a Ti vacancy in a stack of amorphous Ta2O5 between TiN(001) electrodes with 5.2 more O per nm², in the electrode's outer plane at interface 1, at a site bonded to 5 N + 1 O, 8.6×10¹³ per cm² by DFT (PBEsol) (remark: one site in one model; only its sign was checked against measurements) => change in electron barrier height, ΔΦB,n (positive = higher EWF) 0.02 eV
C on N's site in a stack of monoclinic HfO2(010) between TiN(001) electrodes with 7.5 more O per nm², electrode surface layer at interface 1, local coordination 5×Ti, areal concentration 9.4×10¹³ cm⁻² by LAK (remark: one site in one model; only its sign was checked against measurements) => change in electron barrier height, ΔΦB,n (positive = higher EWF) 0.05 eV
Y substituting for Hf in a stack of a-HfO2 and a-SiO2 between TiN(001) electrodes, with 1.7 extra O per nm², z = 2.6 Å from the electrode's outer plane, interface 1 (with amorphous HfO2), 1 N + 6 O coordination, 8.6×10¹³ cm⁻² by HSE06 hybrid DFT (remark: one site in one model; includes a wider rearrangement of the stack; only its sign was checked against measurements) => change in electron barrier height, ΔΦB,n (positive = higher EWF) -0.09 eV
interstitial hydrogen in an amorphous SiO2 stack between TaN(001) electrodes, enriched by 4.0 O per nm², at a depth of 3.2 Å into the electrode from interface 1, 8.0×10¹³ cm⁻² by r2SCAN meta-GGA (remark: one site in one model; only its sign was checked against measurements) => change in electron barrier height, ΔΦB,n (positive = higher EWF) -0.07 eV